First-principles data

According to HSE, an O vacancy near the interface of SiO2 on Si0.75Ge0.25(110) strained to Si (2.6 Å into the amorphous SiO2 from interface 2, at a site bonded to 2 Si) (remark: one site in one model; a metastable level; the carrier is trapped on other atoms nearby; its rebonding leaves an atom further out short of a bond; this method missed its lab check) has an E(+2/+1) − EV, with EV of Si₀.₇₅Ge₀.₂₅ of 0.00 eV, a depth of the (+2/+1) level below the Si₀.₇₅Ge₀.₂₅ conduction band minimum of 0.89 eV, a (+2/+1) charge transition level above the VBM of amorphous SiO₂ of 3.87 eV and a trap level (+2/+1) below EC of a-SiO₂ of 3.61 eV.